crystal  case  theory  remark  minimum energy thermochemically required for the reaction at 0 K [eV]
dissociative electron attachment to gas-phase ZrHF yielding H⁻ and ZrF  -  ωB97M-V//ωB97X-D3(BJ)  not checked against measurements; a ground state's spin is unsure  2.18
dissociative electron attachment to gas-phase NClBr yielding Br⁻ and NCl  -  B2GP-PLYP-D3(BJ)//ωB97X-D3(BJ)  not checked against measurements  -1.87
gas-phase ion-pair formation e⁻ + c-C3H6 → C3H5⁺ (SMILES [CH]1CC1) (rearranged) + H⁻ + e⁻  parent molecule: cyclopropane  r²SCAN-D4//ωB97X-D3(BJ)  not checked against measurements  10.75
ion-pair production in the gas phase (e + MoCl2Br3 → MoClBr3⁺ + Cl⁻ + e)  -  r²SCAN-D4//ωB97X-D3(BJ)  not checked against measurements  6.75
dissociative (e,2e) reaction of gas-phase InHBr leading to neutral InBr and the H⁺ ion  -  ωB97M-V//ωB97X-D3(BJ)  not checked against measurements  14.29
dissociative electron attachment to gas-phase ZrCl4 yielding ZrCl3⁻ + Cl  -  PBE0-D3(BJ)//ωB97X-D3(BJ)  not checked against measurements; a ground state's spin is unsure  3.57
gas-phase ion-pair formation e⁻ + NbEtCl4 → NbEtCl3⁺ + Cl⁻ + e⁻  -  B2GP-PLYP-D3(BJ)//ωB97X-D3(BJ)  not checked against measurements  6.91
NH2⁻ formation from WF3(NH2) by gas-phase DEA with loss of neutral WF3  -  CCSD(T)//ωB97X-D3(BJ)  not checked against measurements; a ground state's spin is unsure  3.09
gas-phase dissociative ionization e⁻ + Ir(Me-amd) → Ir⁺ + Me-amd + 2 e⁻  Me-amd: N,N'-dimethylacetamidinato  PBE0-D3(BJ)//ωB97X-D3(BJ)  not checked against measurements; includes a large, rough spin-orbit shift; a ground state's spin is unsure  11.78
gas-phase PH3⁺ formation via e⁻ + W(CO)3(PH3) → W(CO)3 + PH3⁺ + 2e⁻  -  r²SCAN-D4//ωB97X-D3(BJ)  not checked against measurements  11.27
gas-phase dissociative electron attachment e⁻ + TaEtCl2 → TaEtCl⁻ + Cl  -  CCSD(T)//ωB97X-D3(BJ)  not checked against measurements; a ground state's spin is unsure  3.83
gas-phase ion-pair formation e⁻ + C2H3F → CHF=CH⁺ (rearranged) + H⁻ + e⁻  parent molecule: fluoroethylene  ωB97M-V//ωB97X-D3(BJ)  not checked against measurements  12.67
gas-phase dissociative ionization e⁻ + ZnCl(acac) → Zn(acac)⁺ + Cl + 2 e⁻  acac: acetylacetonato  ωB97M-V//ωB97X-D3(BJ)  not checked against measurements  11.40
the gas-phase dissociative ionization e⁻ + C5Me5H → C9H13⁺ (SMILES CC1=C(C)C(C)=C(C)[CH]1) + CH3 + 2 e⁻  parent molecule: pentamethylcyclopentadiene  r²SCAN-D4//ωB97X-D3(BJ)  a ground state's spin is unsure  9.41
dissociative electron attachment to gas-phase CHBr2 yielding H⁻ and CBr2  -  r²SCAN-D4//ωB97X-D3(BJ)  not checked against measurements  3.11
the gas-phase dissociative ionization e⁻ + GeCl(NH2)3 → Ge(NH2)3 + Cl⁺ + 2 e⁻  -  B2GP-PLYP-D3(BJ)//ωB97X-D3(BJ)  not checked against measurements  17.13